Simulation summary

* Ti4SnTe8 (R-3m), neutral C in an interstitial position, cell size N_atoms = 26: DFT (PBEsol) (remark: doubtful) total spin moment m_s of the cell 0.217 μB, highest spin moment of any atom 0.067 μB
* Ba2TiSnO6 (Fm-3m), neutral H in an interstitial position, cell size N_atoms = 40: HISS calculated largest eigenvalue gap in the neighborhood of the Fermi level 2.877 eV, calculated E_gap (HOMO-LUMO) 2.189 eV, total spin moment m_s of the cell 1 μB, highest spin moment of any atom 0.737 μB
* Sc4InGa3N8 (P3m1), neutral vacant N site (site 8 of 8), cell size N_atoms = 48: DFT-LDA (remark: doubtful) total spin moment m_s of the cell 0.125 μB, highest spin moment of any atom 0.028 μB
* phi-AgIn2 (I4/mcm), substitutional Mo impurity at the In site, site fraction 1/16: HSE06 hybrid DFT density of electronic states g(E) within roughly 0.4 eV on either side of the Fermi level 0.356 states/eV per atom, spin polarization near the Fermi level -2.26 %, total spin moment m_s of the cell 3.351 μB, highest spin moment of any atom 3.223 μB
* Mg2Al2S5 (C2/m): r²SCAN+D3(BJ) volume per atom 19.6 A^3/atom
* Hf3ZrNb2N6 (P-6m2), neutral Hf on the Zr site, pure-element reservoirs, 48-atom supercell: r2SCAN meta-GGA formation energy E_f 0.14 eV
* ZrSi2C3 (Pmm2), neutral vacant C site (site 3 of 4), cell size N_atoms = 48: HSE06 hybrid DFT calculated largest eigenvalue gap in the neighborhood of the Fermi level 0.630 eV, calculated E_gap (HOMO-LUMO) 0.630 eV
* MgTiTa (P4/nmm), substitutional W impurity at the Ta site, site fraction 1/8: MS1 (remark: doubtful: it includes the strain energy of another functional's geometry) substitution energy E_sub -0.14 eV